Computed values

Task: estimate the HSE06 result for the point defect B_Si in sinoite (disilicon dinitride oxide) (charge 0, spin 1/2, about C1 symmetry, nucleus: N with 1 B at 1.56 Å and 2 Si at 1.72 Å, 2.6 Å from the atom with the most spin).
Answer: ¹⁴N HFC principal value A_ii (lowest in magnitude) -1.02 MHz, intermediate-magnitude principal value of the ¹⁴N hyperfine tensor -1.34 MHz, ¹⁴N hyperfine A-tensor eigenvalue with the largest absolute value 6.57 MHz and core spin-polarisation contribution to the ¹⁴N Fermi contact term -2.53 MHz

Task: estimate the HSE06 result for an O_i-O_i pair in beta-silicon nitride (charge -1, spin 1/2, about C1 symmetry, nucleus: N with 3 Si at 1.68 to 1.73 Å, 2.39 Å from the atom with the most spin).
Answer: ¹⁴N HFC principal value A_ii (lowest in magnitude) 15.1 MHz, intermediate-magnitude principal value of the ¹⁴N hyperfine tensor 15.2 MHz, ¹⁴N hyperfine A-tensor eigenvalue with the largest absolute value 26.4 MHz and core spin-polarisation contribution to the ¹⁴N Fermi contact term -3.29 MHz

Task: estimate the HSE06 result for an Al_Ga-V_Ga pair in wurtzite gallium nitride (charge -1, spin 1, about C1 symmetry, nucleus: N with 3 Ga at 1.92 to 1.93 Å, with the most spin, mean of 2 alike).
Answer: ¹⁴N HFC principal value A_ii (lowest in magnitude) -0.30 MHz, intermediate-magnitude principal value of the ¹⁴N hyperfine tensor -0.50 MHz, ¹⁴N hyperfine A-tensor eigenvalue with the largest absolute value 56.8 MHz and core spin-polarisation contribution to the ¹⁴N Fermi contact term -19.5 MHz

Q: What does HSE06 give for Ge on N's site in wurtzite AlN [P63mc] (charge +2, spin 3/2, about C3v symmetry, nucleus: N with 4 Al at 1.84 to 1.91 Å, 3.17 Å from the atom with the most spin, mean of 6 alike)?
A: The ¹⁴N HFC principal value A_ii (lowest in magnitude) is 2.18 MHz, the intermediate-magnitude principal value of the ¹⁴N hyperfine tensor is 2.20 MHz, the ¹⁴N hyperfine A-tensor eigenvalue with the largest absolute value is 5.94 MHz and the core spin-polarisation contribution to the ¹⁴N Fermi contact term is -1.11 MHz.